r2SCAN+U run on PmCrWO6 (P-31c) finished: Cr site magnetic moment without 4f moments = 2.43 Bohr magnetons
r2SCAN meta-GGA run on Ni14PdPt (Amm2) finished: mean atoms-in-molecules (AIM) basin volume for Ni = 10.8 Å^3, mean atoms-in-molecules (AIM) basin volume for Pd = 13.9 Å^3, mean atoms-in-molecules (AIM) basin volume for Pt = 16.0 Å^3
r2SCAN meta-GGA run on rhombohedral Sc₃Ru₄Sb (R3̄m) finished: calculated bandgap = 0.00 eV
r2SCAN meta-GGA run on TiRuPtCu (Pmmm) finished: reflectivity for light of wavelength 450 nm = 66 %, reflectivity for light of wavelength 550 nm = 65 %, reflectivity for light of wavelength 633 nm = 63 %, reflectivity for light of wavelength 650 nm = 62 %
HSE06 hybrid DFT run on tetragonal Cs₂ReBr₅Cl (I4mm) finished: calculated minimum vertical gap between the valence and conduction bands = 2.91 eV
r2SCAN meta-GGA run on orthorhombic CsUIrO₆ (Imma) finished: Néel temperature = 154 K, mean-field critical temperature = 384 K, asymptotic Curie temperature = -133 K, magnon bandwidth W = 270 meV, largest spin-wave velocity = 140 km s⁻¹, lowest spin-wave speed c_min = 29 km s⁻¹
r2SCAN meta-GGA run on tetragonal TiCuZn (P4/nmm) finished: L* = 85, CIELAB a* (+ red, − green) = -2, CIELAB yellow-blue coordinate b* = 5, chroma C* = 5
r2SCAN meta-GGA run on orthorhombic ScPtSi (Pnma) finished: average volume per atom = 16.6 A^3/atom